First-principles data

Within SevenNet-0 (machine-learned potential), Na2NbVS4 (P-6m2) is found to have a bulk modulus K of 59 GPa.
Ni5Al (Pmmn) was studied in EAM (force field), where its bulk modulus K equals 141 GPa.
Within PET-OMat-S (machine-learned potential), FeRh5Ni2 (I4/mmm) is found to have a bulk modulus K of 196 GPa.
Cr2HfRu2Ti2Zr (No. 115) was studied in SevenNet-l3i5 (machine-learned potential), where its bulk modulus K equals 174 GPa.
AgCu5Ni2 (No. 12) was studied in EAM (force field), where its bulk modulus K equals 115 GPa.
ordered Hf0.8Zr0.2Ni (No. 123) was studied in PET-OMat-S (machine-learned potential), where its bulk modulus K equals 141 GPa.
Hf4O4S3Te (No. 38) was studied in SevenNet-0+D3(BJ) (machine-learned potential), where its bulk modulus K equals 63 GPa.
Within PBEsol, Ba2BrKO6 (No. 148) is found to have a bulk modulus K of 79 GPa.